{"compound": "monoclinic Au2CdSiS3Te", "space_group": "Cm", "method": "HSE06", "atomic volume [Å3/atom]": 24.5}